At the r2SCAN meta-GGA level, W6AlSi (space group Pm-3) shows a distance between nearest tungsten atoms of 2.46 Å, a nearest-neighbour W–Al distance of 2.76 Å and a nearest-neighbour W–Si distance of 2.76 Å.